| Formula | System | Functional | E_f (close antisite pair) [eV] |
|---|---|---|---|
| M'-gadolinium tantalate | paired Gd-on-Ta and Ta-on-Gd antisites, charge: 0 | r2SCAN | 2.87 |